Computed values

Within r²SCAN shifted to the HSE06 gap, the lanthanum hafnium oxide La₂Hf₂O₇ [P2₁] is found to have a long-wavelength refractive index of 2.02, an electronic contribution to the dielectric constant of 4.08, a refractive index at a wavelength of 589 nm of 2.05, a long-wavelength refractive-index anisotropy of 0.043, a birefringence at 589 nm of 0.045 and an Abbe number Vd of 43.
Within r²SCAN shifted to the HSE06 gap, the rubidium sodium lead oxide Rb₃NaPbO₄ [P2₁/c] is found to have a long-wavelength refractive index of 1.78, an electronic contribution to the dielectric constant of 3.16, a refractive index at a wavelength of 589 nm of 1.85, a long-wavelength refractive-index anisotropy of 0.020, a birefringence at 589 nm of 0.024 and an Abbe number Vd of 12.
the gadolinium tantalum oxide GdTaO₄ [Cmc2₁] was studied in r²SCAN shifted to the HSE06 gap, where its long-wavelength refractive index equals 2.08, its electronic contribution to the dielectric constant equals 4.32, its refractive index at a wavelength of 589 nm equals 2.12, its long-wavelength refractive-index anisotropy equals 0.030, its birefringence at 589 nm equals 0.035 and its Abbe number Vd equals 35.
the potassium lithium iodide KLi₂I₃ [P-4m2] was studied in r²SCAN+rVV10 shifted to the HSE06 gap, where its long-wavelength refractive index equals 1.82, its electronic contribution to the dielectric constant equals 3.31, its refractive index at a wavelength of 589 nm equals 1.86, its long-wavelength refractive-index anisotropy equals 0.009, its birefringence at 589 nm equals 0.011 and its Abbe number Vd equals 27.
Na₂MnSiO₄(CO₃) [P2₁/m] was studied in r²SCAN+U shifted to the HSE06 gap, where its long-wavelength refractive index equals 1.80, its electronic contribution to the dielectric constant equals 3.23, its refractive index at a wavelength of 589 nm equals 1.86, its long-wavelength refractive-index anisotropy equals 0.139, its birefringence at 589 nm equals 0.175 and its Abbe number Vd equals 15.
Within r²SCAN shifted to the HSE06 gap, NaCuHfSeS₂ [Cmcm] is found to have a long-wavelength refractive index of 2.72, an electronic contribution to the dielectric constant of 7.42, a refractive index at a wavelength of 589 nm of 3.05, a long-wavelength refractive-index anisotropy of 0.437, a birefringence at 589 nm of 0.566 and a direct absorption edge (α = 1 μm⁻¹) of 1.28 eV.
Within r²SCAN+U shifted to the HSE06 gap, Li₄Mn₃Fe₃Sb₂O₁₆ [P1] is found to have a long-wavelength refractive index of 2.08, an electronic contribution to the dielectric constant of 4.31, a refractive index at a wavelength of 589 nm of 2.19, a long-wavelength refractive-index anisotropy of 0.072, a birefringence at 589 nm of 0.083 and a direct absorption edge (α = 1 μm⁻¹) of 2.50 eV.
the zinc chromium fluoride ZnCrF₅ [P2₁/c] was studied in r²SCAN+U shifted to the HSE06 gap, where its long-wavelength refractive index equals 1.54, its electronic contribution to the dielectric constant equals 2.38, its refractive index at a wavelength of 589 nm equals 1.56, its long-wavelength refractive-index anisotropy equals 0.023, its birefringence at 589 nm equals 0.023 and its Abbe number Vd equals 58.